Computed values

| compound | space group | system | method | remark | lowest optical phonon at the zone centre (negative if imaginary) [cm⁻¹] |
|---|---|---|---|---|---|
| tetragonal gadolinium dicarbide | - | - | MACE-MPA-0 (machine-learned potential) | not the ground state | 225.9 |
| tetragonal In2AlSb3 (indium aluminum antimonide) | #119 | (001) plane strained biaxially by +1%, remaining dimensions unchanged | DFT (PBEsol) | - | 40.24 |
| tetragonal LiZnH2 (lithium zinc hydride) | #123 | - | PET-OMAD-S (machine-learned potential) | - | -35.23 |
| Heusler TaRu2Al | #225 | - | DFT (PBE) | - | 168.9 |
| V13Ni3 | P4/mmm | - | MACE-MPA-0 (machine-learned potential) | - | 47.20 |
| B2 nickel monoaluminide | - | +3.6% [001] uniaxial strain | EAM (force field) | - | 318.3 |
| rhombohedral ordered Sc0.8Al0.2N | #166 | - | MACE-MPA-0 (machine-learned potential) | - | 126.8 |
| tetragonal Ti2CN | #123 | -0.8% [100] uniaxial strain | DFT (PBEsol) | - | 297.8 |